First-principles data

[DFT-PBEsol] MgCd2Ag3 (space group #164): density of states within about 0.4 eV of the Fermi energy = 0.267 states/eV per atom
[DFT-PBEsol] TaNbN (space group #157), neutral O interstitial (O_i), 27-site supercell: density of states within about 0.4 eV of the Fermi energy = 0.417 states/eV per atom